compound & case & method & remark & result \\
\hline
sinoite (Si$_{2}$ON$_{2}$) & Si-site Co (Co$_\text{Si}$) & r²SCAN with HSE06 band edges & such peaks were too low in GaN; this method missed its lab check on levels & emission peak if radiative (hole capture at charge -2) 3.25 eV \\
hydroxylated wurtzite ZnO(0001), with 5.6 bridging OH per nm² & surface O atom (bonded to Zn, and to Sn of the adsorbate; accepting an H bond from O; 0.5 Å above the adsorbate-free surface's top heavy atom) beside the adsorbed product of the step O-H* + Sn(NMe2)4 → O-Sn(NMe2)3* + HNMe2, coverage 0.92 per nm² & HSE06 ΔSCF on r²SCAN+rVV10 geometries & its lab check passed, but had no case like this; the slab has an unscreened polarization field; the slab's own field lowers the top's lines by roughly 0.2 eV against the substrate's; the product may have lower forms & core-level O 1s binding energy (from the vacuum level of the adsorbate-free surface, calibrated to one measured line) 532.11 eV; core-level O 1s binding-energy shift (relative to the substrate's own line) -1.00 eV \\